monoclinic digallium triselenide, +4.5% biaxial strain in the (010) plane, other dimensions held / DD-RSH-CAM / calculated smallest direct gap: 2.204 eV [observed: unstrained Ga2Se3 (β, Cc): band gap = 1.98 eV (300 K, electrical)]
trigonal Mo$_3$Ta$_4$Nb$_2$ (P-3m1), on the lattice of Nb2W4Mo3 / r2SCAN / resistivity from phonons at 300 K (in the basal plane): 9.797 μΩ cm / resistivity from phonons at 300 K (along c): 11.14 μΩ cm / electron-phonon coupling constant λ: 0.547 / electrons' mean free path at 300 K: 6.784 nm
triclinic AlAuAgAsS$_4$ (P1) / MACE-MPA-0+D3(BJ) (machine-learned potential) / formation energy: -0.36 eV/atom
trigonal WZr$_2$N$_3$ (P-3m1) / r2SCAN / formation energy: -1.24 eV/atom
ZrW2Si6 (C222) / PBEsol / lowest optical phonon at the zone centre (negative if imaginary): 128.7 cm⁻¹ / electron-phonon coupling constant λ: 0.360 / electrons' mean free path at 300 K: 7.013 nm
tetragonal CdK$_2$SiSe$_4$ (I-4) / PBEsol (remark: doubtful) / hole mass (harmonic mean over directions): 0.711 m_e
beta-GaCo / WC / density of states within about 0.2 eV of the Fermi level: 0.736 states/eV per atom / mean Fermi velocity: 2.615 10⁵ m/s
tetragonal CSi$_{11}$ (P-4m2) / r2SCAN (remark: without LO-TO splitting) / highest zone-center phonon: 573 cm-1
tetragonal AlV$_3$ (P4/mmm) / MACE-MPA-0 (machine-learned potential) / lowest optical phonon at the zone centre (negative if imaginary): 141.1 cm⁻¹
monoclinic ZnCd$_5$SeS$_3$Te$_2$ (Cm), -2% biaxial strain in the (010) plane / HISS+SOC / calculated smallest direct gap: 1.742 eV / energy relative to the unstrained cell: 5.808 meV/atom / mean in-plane stress, positive in tension: -1.654 GPa
orthorhombic Al$_3$InTi$_2$ (Cmmm) / PBEsol / density of states within about 0.2 eV of the Fermi level: 0.462 states/eV per atom / shear modulus (Hill average): 72.84 GPa / Young's modulus (Hill average): 178.6 GPa / Drude plasma energy (mean over directions): 3.704 eV / resistivity times mean free path, ρλ (mean over directions): 17.74 10⁻¹⁶ Ω m² / Poisson's ratio (Hill average): 0.226
rhombohedral MoLa$_6$O$_{12}$ (R-3), at 6 GPa / HSE06 / calculated smallest direct gap: 3.713 eV
orthorhombic Ir$_3$Mn$_3$Mo$_3$SiGe$_2$ (Imm2) / MACE-MPA-0 (machine-learned potential) / bulk modulus: 238 GPa
tetragonal AuRu$_2$Y$_3$ (P4/mmm) / HSE06 (remark: doubtful: it includes the strain energy of another functional's geometry) / formation energy: -0.64 eV/atom
rhombohedral InCdScO$_4$ (R3m) / PBEsol / hole mass (harmonic mean over directions): 2.049 m_e / shear modulus (Hill average): 35.63 GPa / Young's modulus (Hill average): 98.92 GPa / elastic constant C11: 210.9 GPa / elastic constant C12: 140.4 GPa
cubic ZnAlV$_6$ (Pm-3) / PBEsol+SOC / density of states within about 0.2 eV of the Fermi level: 1.877 states/eV per atom